First-principles data

1. Ag3CuI4 (P-43m, cubic), +1.6% (110) biaxial strain: DFT (PBE) mh* (harmonic average over directions) 0.554 m_e, strain energy 2.138 meV/atom, half-trace of the in-plane stress tensor (compression negative) 0.641 GPa
2. Pb2SnTiO6 (R3m, rhombohedral): DFT (PBE) mh* (harmonic average over directions) 0.873 m_e, energy difference ΔE with respect to the P4/mmm phase -24.28 meV/atom